Computed values

Calculations on gaseous Mn(OH)(Me-amd)⁻ (quintet, anion of: (N,N'-dimethylacetamidinato)(hydroxo)manganese) with ωB97X-D3(BJ) yield a d(Mn–O) of 1.889 Å, a shortest center-to-ligand Mn-N distance of 2.063 Å, a longest Mn–N distance from the central atom to a ligand of 2.425 Å, a ∠N–Mn–N of 59 degrees, a smallest angle between Mn–N and Mn–O bonds at the same Mn atom of 117 degrees and a maximum N-Mn-O angle of 176 degrees.